Task: estimate the r²SCAN result for HfTaMo2 in Fm-3m.
Answer: calculated bandgap energy 0.00 eV

Task: estimate the BEEF-vdW result for SiSTe in P2$_{1}$/c.
Answer: V/N 32.9 Å3/atom